Computed values

Calculations on the band of the symmetric Si-Cl stretch of Cl bonded to Si (mixed with the Si-Si stretch of Si bonded to C, two Cl and Si; one mode per cell) at the reacting site after the step Si-H* + Si(nPr)Cl3 → Si-Si(nPr)Cl2* + HCl on H-terminated Si(100)-(2×1) (one H per dimer atom) (1.2 nm² surface cell) with DFT (PBEsol) (remark: the product may have lower forms) yield a harmonic wavenumber of 504 cm-1.